Computed values

CuGaSi$_2$O$_6$ (R3), -1% biaxial strain in the (0001) plane by LDA (remark: doubtful) => directionally averaged hole effective mass (harmonic mean) 4.256 m_e
A15 Ta$_3$Au, -2% biaxial strain in the (111) plane by GGA-PBEsol => mean density of states in a window of roughly ±0.2 eV centred on E$_F$ 1.359 states/eV per atom, energy difference ΔE with respect to the unstrained lattice 8.592 meV/atom, avg. in-plane stress (+ = tension) -4.498 GPa
Cu$_4$P$_3$Se$_4$ (P$\bar{1}$) by M08-SO => calculated band-gap energy 3.98 eV
TGG (Tb$_3$Ga$_5$O$_{12}$) by r²SCAN => mean atomic volume 11.7 Å^3/atom
LaAlF$_6$ (Fm$\bar{3}$m), -1% uniaxial strain along [110] by EV93 (remark: doubtful) => directionally averaged hole effective mass (harmonic mean) 5.821 m_e
SrNiCuAu (Pm), +1% biaxial strain in the (100) plane by r²SCAN => mean density of states in a window of roughly ±0.2 eV centred on E$_F$ 0.465 states/eV per atom, energy difference ΔE with respect to the unstrained lattice 1.283 meV/atom, avg. in-plane stress (+ = tension) 1.038 GPa
CdHgV$_2$O$_6$ (P1) by r²SCAN (remark: doubtful: it includes the strain energy of another functional's geometry) => energy relative to the P1 ordering with 100% unlike pairs 32.16 meV/atom
CaAu$_4$Hg$_2$ (I4/mmm) by PET-OMAD-S (machine-learned potential) => bulk modulus B$_0$ 96 GPa
TaPd$_2$Au (R$\bar{3}$m) by r²SCAN => D$_{calc}$ 15.02 g/cm³, mean nearest-neighbour distance 2.783 Å, unit cell dimension a 2.867 Å, c-axis lattice parameter 27.52 Å, average Ta-site bond length (12 nearest neighbors) 2.811 Å
ScCuV2O7 (C2) by GGA-PBEsol (remark: doubtful: it relaxed to a cell whose proportions differ from the given one's by over 8%) => average electron effective mass 2.01 m_e
VCo6Ge (P4/mmm), -1.5% biaxial strain in the (001) plane by PET-OMat-S (machine-learned potential) => mean atomic volume 11.1 Å^3/atom
MoF6 (R-3), on the lattice of ReF6 by LDA => calculated lowest direct band-gap energy E$_{dir}$ 4.218 eV